Calculated properties

crystal, symmetry, case, functional, remark, result
ZnV2O4, I41/amd, "Ni substituting for V, 1 in 8", r²SCAN, not the ground state; doubtful: the cell's symmetry or starting geometry may have kept it from a lower structure, change in volume per atom -0.285 %
hexagonal Zr3PtCu2Al3, "P-62m, #189", "(10-10) facet, 11.4 Å film", PBEsol, -, surface energy 2.28 J/m²
trigonal Ir2BiO6, "P-31m, #162", -, SevenNet-0 (machine-learned potential), not the ground state, lowest optical phonon at the zone centre (negative if imaginary) 92.66 cm⁻¹
hexagonal Hf2ZnC, "P6_3/mmc, #194", "B_C, 1 in 8", MACE-MPA-0 (machine-learned potential), -, substitution energy 1.20 eV